DFT results

free-standing (110) slab of polar orthorhombic (Pca21) HfO₂ with 8 cation layers, polar axis c, at +1.5% biaxial strain, bare | HSE06 on r²SCAN+rVV10 geometries (remark: this method missed its lab check; the k-mesh can miss a band edge) | bulk-referenced ionization potential (average of the two surfaces): 6.92 eV
HCl adsorbed on single-layer MoSe₂ without a substrate, coverage 0.66 per nm², intact | rev-vdW-DF2//r²SCAN+rVV10 (remark: not checked against measurements) | adsorbate binding energy E_b (more negative = stronger binding): -0.16 eV
gas-phase ion-pair formation e⁻ + HfCp2Me2 → HfCp2Me⁺ + CH3⁻ + e⁻ | PBE0-D3(BJ)//ωB97X-D3(BJ) (remark: not checked against measurements) | 0 K thermochemical limit for the reaction: 8.46 eV
amorphous indium-zinc oxide (1:2 In:Zn), O atom (bonded to 1 In and 3 Zn; 3.67 Å from the defect) at an O vacancy (charge +2; the missing O was bonded to 3 In and 2 Zn; nearest metals Zn at 2.2 Å, In at 2.4 Å, In at 2.4 Å, Zn at 2.4 Å and In at 2.6 Å) | r2SCAN (remark: such values missed their lab check; a learned potential made the glass) | C_Q (e²qQ/h) of ¹⁷O: 2.22 MHz | electric field gradient asymmetry parameter: 0.76
single substitutional Mn impurity in the surface plane of Ir(111) | rev-vdW-DF2 (remark: this method missed its lab check on pure metals) | substitution energy relative to an isolated Mn atom and bulk Ir: -4.51 eV | segregation energy relative to the equivalent site 4.4 Å below the surface (negative if this site is favored): 0.00 eV
Ag₀.₇₅Pd₀.₂₅ (fcc, random solid solution) | r2SCAN | a: 4.050 angstrom | mean Ag-Ag bond distance: 2.876 angstrom | ⟨d(Ag-Pd)⟩: 2.849 angstrom | mean Pd-Pd bond distance: 2.848 angstrom
clean Si(100)-p(2×2) with buckled dimers, Nb atom (in Cl2Nb; bonded to 2 Cl, and to 3 Si of the surface) of reacted NbCl5 (split into Cl2Nb (on Si) and 3 × Cl (on Si)), coverage 0.85 per nm² | r²SCAN on r²SCAN+rVV10 geometries (remark: other products may be lower; less sure, as electrons probably drifted into a level that the hole pulls down) | Q_Bader of Nb (final state, incl. core-hole charge): 0.96 e | extra electrons in the adsorbate's Bader volumes with the core hole relative to the ground state (overestimate of charge transfer): 1.11
monoclinic InGaZnO₄ (indium gallium zinc oxide) (P2/m, monoclinic), point defect Zn_{In}, with its cations ordered, on the In site with 6 O neighbours at a mean 2.19 Å, net spin 1 μB at charge 0 and 0 μB at charge -1, in a metastable form at charge -1 | DD-r²SCAN | mass-weighted displacement ΔQ between charge states 0 and -1: 3.66 amu^½ Å | max. atomic displacement, 0/-1: 0.23 angstrom